Formula & Space group & System & Theory & Computed Eg [eV] \\
\hline
NbWO4 & Pmn2_1, orthorhombic & +3.6% (001) biaxial strain & revPBE & 0.00 \\